{"formula": "SrTa4O11", "sg": "P6322", "case": "Ir substituting for Ta (site 2 of 2), 1 in 8", "xc": "HSE06", "remark": "doubtful", "calculated maximum gap around the Fermi energy [eV]": 2.233}
{"formula": "orthorhombic Ga1 N6 Sc5", "sg": "Pmmm, orthorhombic", "case": "point defect O_N (site 2 of 4), on 1 of 24 sublattice sites", "xc": "r2SCAN", "calculated maximum gap around the Fermi energy [eV]": 0.751, "calculated HOMO-LUMO gap [eV]": 0.000}
{"formula": "hexagonal Cl1 Hg4 I1 N2", "sg": "P63/mmc, hexagonal", "xc": "PBEsol", "atomic volume [A^3/atom]": 26.8}
{"formula": "NbMoPt2Al4", "sg": "Pmm2", "case": "neutral Pt vacancy (next to 6 Al, 2 Mo, 2 Nb and 2 Pt), 32-atom cell, from the pure elements", "xc": "r2SCAN+SOC", "remark": "doubtful: it includes the strain energy of another functional's geometry", "ΔE_f [eV]": 1.56}
{"formula": "trigonal Ba3 Mo1 O9 Ti2", "sg": "P-3m1, trigonal", "case": "point defect V_Ti^×, simulation box of 30 atoms", "xc": "r2SCAN-L", "mean density of states in a window of roughly ±0.4 eV centred on E_F [states/eV per atom]": 0.001}
{"formula": "triclinic Hf1 Pt2 Se8 Sn1", "sg": "P-1, triclinic", "case": "point defect Sb_Sn, on 1 of 4 sublattice sites", "xc": "HSE06", "mean density of states in a window of roughly ±0.4 eV centred on E_F [states/eV per atom]": 0.139}
{"formula": "orthorhombic C2 U1 V1", "sg": "Pnma, orthorhombic", "xc": "OFR2", "remark": "doubtful: the average over energy may be far from the value at the Fermi level itself, and can even change the other way", "mean density of states in a window of roughly ±0.4 eV centred on E_F [states/eV per atom]": 1.014}
{"formula": "Ca8As5P", "sg": "I-4", "case": "Si substituting for As (site 1 of 2), 1 in 10", "xc": "HSE06", "mean density of states in a window of roughly ±0.4 eV centred on E_F [states/eV per atom]": 0.317}
{"formula": "CaCu4In", "sg": "F-43m", "case": "neutral In vacancy, 24-atom cell, from the pure elements", "xc": "PET-MAD-S 1.6 (machine-learned potential)", "ΔE_f [eV]": 1.60}
{"formula": "Ge1 Ni3 Si2 Ti3", "case": "(10-10) slab, around 10 Å in thickness, indices relative to the ordered structure's axes", "xc": "optB88-vdW", "mean density of states in a window of roughly ±0.2 eV centred on E_F [states/eV per atom]": 0.753}
{"formula": "CaIrGa3", "sg": "I4mm", "xc": "HSE06", "mean density of states in a window of roughly ±0.4 eV centred on E_F [states/eV per atom]": 0.391}
{"formula": "trigonal Fe1 Ge3 Mn4", "sg": "P-31m, trigonal", "case": "point defect V_Fe^×, simulation box of 32 atoms", "xc": "PBEsol+DMFT", "max. long-lived d moment (PM state) [μ_B]": 3.137, "maximum instantaneous local moment of a d shell [μ_B]": 3.383}